free-standing (111) slab of polar orthorhombic (Pca21) HfO₂ with 6 cation layers, polar axis c, with 1 × (OH⁻ added on the positive face and H⁺ added on the negative face), doped with 2 La for Hf and 1 O vacancy per 45 Å² cell, dopants in the outermost cation layer at the polarization's positive face | r²SCAN on r²SCAN+rVV10 geometries (remark: not checked against measurements; sensitive to the arrangement of H) | vacuum-level step change ΔΔE_vac (doped minus undoped, positive minus negative side of the polarisation): -1.37 eV